Simulation summary

Q: What does HISS give for interstitial O in a-InGaZnO4 cooled at a rate of 270 K ps⁻¹ (at a site where it rests at charge 0 as a peroxide ion, with O bonded to Zn at 2.00 Å, In at 2.09 Å, and O bonded to In at 2.12 Å, Zn at 2.27 Å, Zn at 2.32 Å) (remark: a learned potential made the glass; not checked against measurements, and a related check on crystals missed; a single hole may be bound too weakly; one site in one model; includes a lasting rearrangement of the glass)?
A: The transition level below conduction band (0/-1) is 1.55 eV, the transition level below conduction band (-1/-2) is 1.36 eV, the transition level above valence band (0/-1) is 1.59 eV and the transition level above valence band (-1/-2) is 1.78 eV.